Crystal & Space group & Functional & Remark & Result \\
\hline
Ag2Ti2P2S11 & Pnma & r2SCAN+rVV10 & - & electron band mass 1.50 m_e \\
IrMg$_2$Na$_3$O$_6$ & C2/m & r2SCAN meta-GGA & - & formation energy -2.0 eV per atom \\
La2NiGa7 & P4mm & r2SCAN meta-GGA & - & intensity reflection coefficient at 450 nm 57 %; intensity reflection coefficient at 550 nm 59 %; intensity reflection coefficient at 633 nm 60 %; intensity reflection coefficient at 650 nm 59 % \\
BiB$_2$O$_4$F & P3$_2$ & r2SCAN meta-GGA & - & bulk-to-shear modulus ratio 1.57; longitudinal speed of sound 5.38 km s⁻¹; shear wave velocity 3.16 km s⁻¹; Debye sound velocity v$_D$ 3.50 km s⁻¹; Debye temperature 475 K; theoretical minimum κ$_L$ 1.4 W/m-K \\
Au$_3$Pd$_4$Sb$_2$ & C2/m & r2SCAN meta-GGA & - & interband ε$_2$ at 3 eV 9.5; interband ε$_2$ at 5 eV 7.1 \\
Fe$_2$La$_3$C$_6$ & P2$_1$/m & r2SCAN meta-GGA & - & shear modulus μ 40.4 GPa; Young's modulus (Y) 105 GPa; Poisson ratio 0.30; volumetric mass density 6.04 g/cm³; hydrostatic bulk modulus 84.4 GPa; A$_U$ 1.9 \\
Co$_5$TaMg$_2$B$_2$ & P4/mbm & r2SCAN meta-GGA & - & formation energy -0.1 eV per atom \\
Sn$_2$NiSc$_8$ & C2/m & r2SCAN meta-GGA & - & avg. Bader charge (Sc) 1.08 e; avg. Bader charge (Ni) -3.27 e; avg. Bader charge (Sn) -2.68 e \\
Sn$_3$Ir$_2$NiScLa$_2$ & Amm2 & r2SCAN meta-GGA & - & Drude plasma frequency 2.73 eV; root-mean-square Fermi velocity 3.68 ×10⁵ m/s; λ × ρ$_0$ 26.1 ×10⁻¹⁶ Ω m²; smallest intraband plasma frequency 2.30 eV; ω$_p$,max 3.41 eV; figure of merit ρλ along the optimal transport axis 18.1 ×10⁻¹⁶ Ω m² \\
BaSr2VF8 & P2/m & r2SCAN+U & - & C44 28.4 GPa; C55 28.6 GPa; C66 30.3 GPa; C15 -5.6 GPa; C25 2.3 GPa; C35 -2.1 GPa \\
AuSb2O6 & P42/mnm & r2SCAN meta-GGA & - & gold 5d density of states at the Fermi energy per eV per gold atom 0.73; antimony 5s density of states at the Fermi energy per eV per antimony atom 0.012; antimony 5p density of states at the Fermi energy per eV per antimony atom 0.011; oxygen 2p density of states at the Fermi energy per eV per oxygen atom 0.10 \\
Ta2NbW & P4/mmm & r2SCAN meta-GGA & - & C11 305 GPa; C12 187 GPa; C13 167 GPa; C33 300 GPa; C44 47.2 GPa; C66 36.8 GPa \\
Mg6RhIr & Pmm2 & r2SCAN meta-GGA & - & (ρλ)_max (worst transport axis) 18.3 ×10⁻¹⁶ Ω m² \\
MgCd2S3 & Cmc21 & r2SCAN meta-GGA & - & avg. Bader charge (Mg) 1.68 e; avg. Bader charge (Cd) 0.95 e; avg. Bader charge (S) -1.19 e \\
C15H11FO & Cc & r2SCAN+rVV10 & - & mean atomic volume 9 Å3/atom \\
Bi$_5$SnCa$_2$ & Cmmm & r2SCAN+rVV10 & metallic, and in good metals electrons carry most of the heat & bulk-to-shear modulus ratio 5.65; longitudinal speed of sound 2.68 km s⁻¹; shear wave velocity 1.02 km s⁻¹; Debye sound velocity v$_D$ 1.15 km s⁻¹; Debye temperature 111 K; theoretical minimum κ$_L$ 0.27 W/m-K \\
Sr3MgSn3 & C2/m & r2SCAN meta-GGA & - & (ρλ)_max (worst transport axis) 310 ×10⁻¹⁶ Ω m² \\
Hf2Te3Se & P-3m1 & r2SCAN+rVV10 & - & main component V$_{zz}$ of the EFG tensor at Te -1.75 ×10²¹ V/m²; EFG asymmetry (Te) 0.44; main component V$_{zz}$ of the EFG tensor at Se -2.56 ×10²¹ V/m²; EFG asymmetry (Se) 0.00 \\
TlBr5 & Cm & r2SCAN+rVV10 & - & m$_{dh}$* 2.0 m_e; effective density of states in the valence band at 300 K 6.9e+19 cm⁻³; energy separation ΔE to the next valence band 0.37 eV \\
Sn$_7$Ru$_2$La$_3$ & Cmmm & r2SCAN meta-GGA & - & C11 130 GPa; C12 61.1 GPa; C13 48.8 GPa; C22 142 GPa; C23 52.6 GPa; C33 123 GPa \\
HfScLiO$_4$ & Imma & r2SCAN meta-GGA & - & formation energy -3.4 eV per atom \\
InMgIO$_6$ & P$\bar{3}$1c & HSE06 hybrid DFT & - & computed band gap 3.7 eV \\
GaScSi & C2/m & r2SCAN meta-GGA & - & hyperbolic bandwidth 0.00 eV; interband ε$_2$ averaged over 800–2500 nm 48 \\
Mn(SO4)F & P-1 & r2SCAN+U & - & E_above_hull 0.0 meV atom⁻¹; volumetric mass density 3.29 g/cm³ \\
Zn$_8$Co$_4$Sr & I4/mmm & r2SCAN meta-GGA & - & m(Co) 1.55 μ_B \\
CrPaS4 & C2/c & r2SCAN meta-GGA & - & main component V$_{zz}$ of the EFG tensor at Cr -1.59 ×10²¹ V/m²; EFG asymmetry (Cr) 0.26; unsigned quadrupole coupling constant (QCC) of Cr 5.78 MHz; highest ν$_{NQR}$(Cr) 2.92 MHz \\
Mo$_2$CuBiO$_8$ & P1 & r2SCAN meta-GGA & - & molybdenum 4d occupation number per atom 3.4; band center ε_4d − E$_{VBM}$ of occupied Mo states -5.98 eV; oxygen 2p occupation number per atom 4.8; band center ε_2p − E$_{VBM}$ of occupied O states -4.52 eV \\
VPd6Hg & P4/mmm & r2SCAN meta-GGA & - & vanadium 3d density of states at the Fermi energy per eV per vanadium atom 0.84; palladium 4d density of states at the Fermi energy per eV per palladium atom 0.59; mercury 5d density of states at the Fermi energy per eV per mercury atom 0.025 \\
Ga$_2$Au$_2$Pd & C2/m & r2SCAN meta-GGA & - & distance between the nearest palladium and gallium atoms 2.60 Å; distance between the nearest gold and gallium atoms 2.73 Å \\
BaRhAl2 & Cmcm & r2SCAN meta-GGA & - & unscreened intraband plasma energy 3.67 eV; lowest bare plasma energy over all polarisations 2.34 eV; lowest volume plasmon energy E$_p$ 11.46 eV; localised surface plasmon Q factor (−ε$_1$/ε$_2$) for 633 nm light 0.28; α$_s$ (opaque sample) 42 %; daylight transmittance of a 10 nm film 44 % \\
BaTaTeO6 & P-31c & r2SCAN meta-GGA & - & net spin moment 0.0 μB/atom \\
Pd3Au2In2 & C2/m & r2SCAN meta-GGA & - & palladium 4d density of states at the Fermi energy per eV per palladium atom 0.28; gold 5d density of states at the Fermi energy per eV per gold atom 0.11; indium 5s density of states at the Fermi energy per eV per indium atom 0.12; indium 5p density of states at the Fermi energy per eV per indium atom 0.37 \\